Computed values

With GW (G0W0@PBEsol), we obtain for Zn5MgS6 (C222, no. 21) (uniaxial strain ∥ [001]: -3%, transverse dimensions constant) a theoretical VBM–CBM gap of 3.54 eV. With r2SCAN, we obtain for ordered Hf0.5Zr0.5SnS4 (C2/m, no. 12) (under biaxial strain of -1.2% in the (001) plane) an a of 12.65 Å, a unit-cell edge length b of 7.256 Å, a lattice parameter c of 7.336 Å, a crystallographic density D_x of 4.545 g cm⁻³, an average nearest-neighbor distance ⟨d_NN⟩ of 2.544 Å and a shortest Sn nearest-neighbour distance of 2.546 Å.